crystal & symmetry & functional & remark & lowest Γ-point phonon frequency excluding acoustic modes (imaginary reported as negative) [cm^-1] \\
\hline
Pd₂Au₂Ag₃ & #12 & EAM (force field) & - & 71.31 \\
PtAl₄Ge & #123 & PET-MAD-S 1.6 (machine-learned potential) & - & 125.8 \\
ZrTiI4 & Cm & rVV10 & - & 62.24 \\
Rh₂CoAl₃ & #123 & MACE-MPA-0 (machine-learned potential) & - & 108.9 \\
BaRuZnP & #129 & PBEsol & - & 37.95 \\
Ga₂Te₅ & #36 & rVV10 & - & 18.15 \\
Fe4Pt5Ni4 & I4/m & PBEsol & - & 74.48 \\
CoNi2 & P-3m1 & PET-OMat-S (machine-learned potential) & - & 120.7 \\
V₃Mn₂Co & #123 & PBEsol & - & 120.0 \\
HfTiMoCu & P4mm & PBEsol & - & 108.3 \\
CoPt5Cu4 & P4/mmm & PBEsol & - & 43.62 \\
SrPtAl2 & R-3m & MACE-MPA-0 (machine-learned potential) & - & 73.66 \\
Mn₄AlSnC₂ & #187 & PBEsol & not the ground state & 83.92 \\
YSc₂Te₄ & #12 & SevenNet-l3i5 (machine-learned potential) & - & 54.56 \\
KBaSb & #216 & PET-MAD-S 1.6 (machine-learned potential) & - & 94.18 \\
Zr₅Zn₄Ga & #123 & PET-MAD-S 1.6 (machine-learned potential) & - & 52.88 \\